First-principles data

[MACE-MPA-0 (machine-learned potential)] InAl2N3 (P63mc), carbon on the nitrogen site (C_N) (next to 1 Al and 3 In), on 1 of 18 sublattice sites: substitution energy = 2.81 eV
[PET-OMat-S (machine-learned potential)] InGaAl2N4 (P-42m), lead on the indium site (Pb_In), on 1 of 4 sublattice sites: substitution energy = 2.29 eV
[PET-MAD-S 1.6 (machine-learned potential)] Cs2SeBr6 (cesium hexabromoselenate) (Fm-3m), calcium on the cesium site (Ca_Cs), on 1 of 8 sublattice sites: substitution energy = -0.78 eV
[DFT (LDA)] graphite (carbon) (P63/mmc), substitutional boron (B_C) (site 1 of 2), on 1 of 36 sublattice sites (remark: doubtful: it includes the strain energy of another functional's geometry): substitution energy = 1.21 eV
[DFT (LDA)] ordered AlP0.5As0.5 (R3m), magnesium on the aluminum site (Mg_Al) (next to 3 As and 1 P), on 1 of 14 sublattice sites (remark: doubtful: it includes the strain energy of another functional's geometry): substitution energy = 1.20 eV
[PBE+D3(BJ)] Pt2SSe2Te (Pm), As substituting for Se (site 1 of 2), 1 in 8: substitution energy = 0.24 eV
[MACE-MPA-0 (machine-learned potential)] CuCd2GaSe4 (I-42m), Zn substituting for Ga, 1 in 4: substitution energy = -0.02 eV
[DFT (r2SCAN)] ordered PtGe0.5Si0.5 (P21/m), bismuth on the silicon site (Bi_Si), on 1 of 8 sublattice sites (remark: doubtful: it includes the strain energy of another functional's geometry): substitution energy = 2.15 eV